{"formula": "TiAu5", "sg": "P-62m", "xc": "HISS", "V/N [Å3/atom]": 17.0}
{"formula": "rhombohedral Cu₄Ru", "sg": "R-3m", "xc": "HSE06", "V/N [Å3/atom]": 12.4}
{"formula": "trigonal Al₃CuPd₂", "sg": "P-3m1", "xc": "HSE06", "V/N [Å3/atom]": 13.9}
{"formula": "tetragonal Br₂Cl₄Cs₂Si", "sg": "I4/mmm", "xc": "r²SCAN", "V/N [Å3/atom]": 31.7}